| compound | case | functional | remark | result |
|---|---|---|---|---|
| ZnO (P63mc) with Sc on 1.39% of the Zn sites (5.9×10²⁰ cm⁻³) | periodic array of neutral dopants, at the undoped r2SCAN lattice, no spin-orbit coupling | TASK on r2SCAN geometries | not checked against measurements | shift of the valence band edge on doping (aligned at the host's cores) -0.021 eV; spectral weight kept by the valence band edge 96 %; share of the valence band edge on Sc 0.1 %; shift of the conduction band edge on doping (aligned at the host's cores) -0.009 eV; spectral weight kept by the conduction band edge 99 %; share of the conduction band edge on Sc 0.4 % |
| MgZnO$_2$:Mo (space group Pmc2₁) with Mo substituting 6.25% of Mg, [Mo_Mg] = 1.3×10²¹ cm⁻³ | ordered alloy, periodic array of neutral dopants, at the undoped r2SCAN lattice, site symmetry 1, no spin-orbit coupling | r2SCAN | not checked against measurements; another form is close in energy, and other methods may prefer it | shift of the valence band edge on doping (aligned at the host's cores) -0.064 eV; spectral weight kept by the valence band edge 90 %; share of the valence band edge on Mo 0.5 %; spin splitting of the valence band edge (minority minus majority) 0.021 eV; shift of the conduction band edge on doping (aligned at the host's cores) -0.134 eV; spectral weight kept by the conduction band edge 78 % |
| 2H-MoTe2 (P63/mmc) with Se on 2.08% of the Te sites (5.4×10²⁰ cm⁻³) | bulk layered crystal, periodic array of neutral dopants, at the undoped r2SCAN+rVV10 lattice, no spin-orbit coupling | HSE06 on r2SCAN+rVV10 geometries | not checked against measurements | shift of the valence band edge on doping (aligned at the host's cores) 0.005 eV; spectral weight kept by the valence band edge 100 %; share of the valence band edge on Se 0.6 %; shift of the conduction band edge on doping (aligned at the host's cores) 0.010 eV; spectral weight kept by the conduction band edge 99 %; share of the conduction band edge on Se 0.4 % |
| molybdenum-doped cubic SrTiO$_3$ (space group Pm-3m), 12.5% Ti-site substitution, 2.1×10²¹ cm⁻³ | periodic array of neutral dopants, at the undoped r2SCAN lattice, no spin-orbit coupling | r2SCAN | not checked against measurements; its carriers are neither clearly free nor bound | shift of the valence band edge on doping (aligned at the host's cores) -0.121 eV; spectral weight kept by the valence band edge 100 %; share of the valence band edge on Mo 0.0 %; spin splitting of the valence band edge (minority minus majority) 0.006 eV |
| BP (F-43m) with Si on 1.56% of the P sites (6.7×10²⁰ cm⁻³) | periodic array of neutral dopants, at the undoped r2SCAN lattice, no spin-orbit coupling | TASK on r2SCAN geometries | not checked against measurements | shift of the valence band edge on doping (aligned at the host's cores) 0.107 eV; spectral weight kept by the valence band edge 95 %; share of the valence band edge on Si 2.4 %; shift of the conduction band edge on doping (aligned at the host's cores) 0.038 eV; spectral weight kept by the conduction band edge 99 %; share of the conduction band edge on Si 0.4 % |
| InAs (F-43m) with Sb on 1.56% of the As sites (2.8×10²⁰ cm⁻³) | periodic array of neutral dopants, at the undoped r2SCAN+rVV10 lattice, no spin-orbit coupling | TASK on r2SCAN geometries | not checked against measurements | shift of the valence band edge on doping (aligned at the host's cores) 0.021 eV; spectral weight kept by the valence band edge 99 %; share of the valence band edge on Sb 3.4 %; shift of the conduction band edge on doping (aligned at the host's cores) 0.021 eV; spectral weight kept by the conduction band edge 99 %; share of the conduction band edge on Sb 0.6 % |
| InSb (F-43m) with Be on 1.56% of the In sites (2.3×10²⁰ cm⁻³) | periodic array of neutral dopants, at the undoped r2SCAN+rVV10 lattice, no spin-orbit coupling | LAK on r2SCAN geometries | not checked against measurements | shift of the valence band edge on doping (aligned at the host's cores) 0.018 eV; spectral weight kept by the valence band edge 99 %; share of the valence band edge on Be 0.2 %; shift of the conduction band edge on doping (aligned at the host's cores) 0.024 eV; spectral weight kept by the conduction band edge 100 %; share of the conduction band edge on Be 0.5 % |
| BP (F-43m) with Se on 1.56% of the P sites (6.7×10²⁰ cm⁻³) | periodic array of neutral dopants, at the undoped r2SCAN lattice, no spin-orbit coupling | r2SCAN | not checked against measurements | shift of the valence band edge on doping (aligned at the host's cores) -0.035 eV; spectral weight kept by the valence band edge 99 %; share of the valence band edge on Se 0.6 %; shift of the conduction band edge on doping (aligned at the host's cores) -0.054 eV; spectral weight kept by the conduction band edge 98 %; share of the conduction band edge on Se 2.2 % |
| tin-doped cubic BN (space group F-43m), 6.25% B-site substitution, 5.3×10²¹ cm⁻³ | periodic array of neutral dopants, at the undoped r2SCAN lattice, no spin-orbit coupling | r2SCAN | not checked against measurements | shift of the valence band edge on doping (aligned at the host's cores) -0.033 eV; spectral weight kept by the valence band edge 85 %; share of the valence band edge on Sn 4.7 %; shift of the conduction band edge on doping (aligned at the host's cores) -0.376 eV; spectral weight kept by the conduction band edge 93 %; share of the conduction band edge on Sn 21 % |
| β-Ga$_2$O$_3$ (C2/m) with 8.33% P occupancy of the Ga sublattice (N_P = 3.2×10²¹ cm⁻³) | periodic array of neutral dopants, site beside 4 O, at the undoped r2SCAN lattice, site symmetry m, no spin-orbit coupling | TASK on r2SCAN geometries | not checked against measurements; another form is close in energy, and other methods may prefer it | shift of the valence band edge on doping (aligned at the host's cores) -0.067 eV; spectral weight kept by the valence band edge 76 %; share of the valence band edge on P 0.2 %; shift of the conduction band edge on doping (aligned at the host's cores) 0.445 eV; spectral weight kept by the conduction band edge 77 %; share of the conduction band edge on P 5.9 % |
| 2H-MoS2 (P63/mmc) with Cl on 2.08% of the S sites (7.7×10²⁰ cm⁻³) | bulk layered crystal, periodic array of neutral dopants, at the undoped r2SCAN+rVV10 lattice, site symmetry m, no spin-orbit coupling | HSE06 on r2SCAN+rVV10 geometries | not checked against measurements; another form is close in energy, and other methods may prefer it | shift of the valence band edge on doping (aligned at the host's cores) -0.019 eV; spectral weight kept by the valence band edge 98 %; share of the valence band edge on Cl 0.2 %; spin splitting of the valence band edge (minority minus majority) 0.025 eV; shift of the conduction band edge on doping (aligned at the host's cores) -0.032 eV; spectral weight kept by the conduction band edge 83 % |
| MgZnO$_2$ in space group Pmc2₁ with 3.12% Ge substitution on the Mg sublattice, 6.6×10²⁰ cm⁻³ | ordered alloy, periodic array of neutral dopants, at the undoped r2SCAN lattice, no spin-orbit coupling | LAK on r2SCAN geometries | not checked against measurements | shift of the valence band edge on doping (aligned at the host's cores) -0.030 eV; spectral weight kept by the valence band edge 84 %; share of the valence band edge on Ge 0.0 %; shift of the conduction band edge on doping (aligned at the host's cores) 0.207 eV; spectral weight kept by the conduction band edge 83 %; share of the conduction band edge on Ge 6.9 % |
| wurtzite CdSe (P63mc) with In on 1.39% of the Cd sites (2.4×10²⁰ cm⁻³) | periodic array of neutral dopants, at the undoped r2SCAN+rVV10 lattice, no spin-orbit coupling | r2SCAN | not checked against measurements | shift of the valence band edge on doping (aligned at the host's cores) -0.021 eV; spectral weight kept by the valence band edge 99 %; share of the valence band edge on In 0.0 %; shift of the conduction band edge on doping (aligned at the host's cores) -0.055 eV; spectral weight kept by the conduction band edge 98 %; share of the conduction band edge on In 2.9 % |
| Pb-substituted 3C-SiC (F-43m, 1.56% of the Si sublattice, dopant concentration 7.6×10²⁰ cm⁻³) | periodic array of neutral dopants, at the undoped r2SCAN lattice, no spin-orbit coupling | TASK on r2SCAN geometries | not checked against measurements | shift of the valence band edge on doping (aligned at the host's cores) 0.045 eV; spectral weight kept by the valence band edge 87 %; share of the valence band edge on Pb 3.5 %; shift of the conduction band edge on doping (aligned at the host's cores) 0.036 eV; spectral weight kept by the conduction band edge 98 %; share of the conduction band edge on Pb 1.5 % |
| beryllium-doped cubic BN (space group F-43m), 3.12% B-site substitution, 2.7×10²¹ cm⁻³ | periodic array of neutral dopants, at the undoped r2SCAN lattice, no spin-orbit coupling | HSE06 on r2SCAN geometries | not checked against measurements | shift of the valence band edge on doping (aligned at the host's cores) 0.219 eV; spectral weight kept by the valence band edge 96 %; share of the valence band edge on Be 1.8 %; shift of the conduction band edge on doping (aligned at the host's cores) 0.113 eV; spectral weight kept by the conduction band edge 99 %; share of the conduction band edge on Be 1.4 % |
| ZnO (P63mc) with As on 6.25% of the Zn sites (2.6×10²¹ cm⁻³) | periodic array of neutral dopants, at the undoped r2SCAN lattice, site symmetry m, no spin-orbit coupling | LAK on r2SCAN geometries | not checked against measurements | shift of the valence band edge on doping (aligned at the host's cores) -0.019 eV; spectral weight kept by the valence band edge 66 %; share of the valence band edge on As 0.1 %; shift of the conduction band edge on doping (aligned at the host's cores) 0.475 eV; spectral weight kept by the conduction band edge 77 %; share of the conduction band edge on As 7.3 % |